r2SCAN+rVV10 predicts that Ce5Sb3 (cerium antimonide) [P63/mcm] has a magnetisation of 0.20 T and a spin polarisation at Fermi level of 37 %.

r²SCAN predicts that Eu3VO6 (europium vanadium oxide) [Cmc21] has a magnetisation of 1.53 T and a spin polarisation at Fermi level of 100 %.